cubic Ca3 Ge4 Rh4 (I-43m) was studied in r²SCAN, where its colour CIELAB (L*) equals 72, its colour CIELAB (a*) equals 2, its colour CIELAB (b*) equals -3 and its colour CIELAB (C*) equals 3.
orthorhombic Mo1 O3 (Pnma) was studied in r²SCAN, where its field gradient Vzz (Mo) equals -9.05 ×10²¹ V/m², its field gradient's asymmetry (Mo) equals 0.81, its quadrupole coupling size (Mo) equals 4.81 MHz and its highest NQR line (Mo) equals 1.31 MHz.
Within r²SCAN, monoclinic Ag2 Au6 Pt1 (C2/m) is found to have a colour CIELAB (L*) of 83, a colour CIELAB (a*) of 2, a colour CIELAB (b*) of 9 and a colour CIELAB (C*) of 10.
Within r²SCAN, monoclinic Pd8 Pt1 Te2 (C2/m) is found to have an electrons per atom (filled shells, Te 5p) of 3.8 and a band centre from the Fermi level (filled shells, Te 5p) of -5.03 eV.
rhombohedral Mg1 Sb3 Zn3 (R-3) was studied in HSE, where its computed band gap with spin-orbit coupling equals 0.00 eV.
Within r²SCAN, tetragonal Cu12 Ge3 Zn1 (P4/mmm) is found to have an interband ε2 (3 eV) of 8.3 and an interband ε2 (5 eV) of 6.8.
Within r²SCAN+U, rhombohedral Fe2 Mg1 O6 Sn1 (R3) is found to have a bulk over shear modulus of 2.14, a longitudinal sound speed of 7.49 km/s, a transverse sound speed of 4.02 km/s, a mean sound speed of 4.49 km/s, a Debye temperature of 607 K and a minimum lattice thermal conductivity of 1.8 W/(m K).
Within r²SCAN, rhombohedral B6 Ir12 Sr1 (R-3m) is found to have a unscreened plasma energy of free electrons of 2.92 eV, a least unscreened plasma energy over polarisations of 2.77 eV, a lowest plasmon of 22.13 eV, a sunlight absorbed by an opaque piece of 42 %, a daylight through a 10 nm film of 18 % and a width of hyperbolic range of 0.00 eV.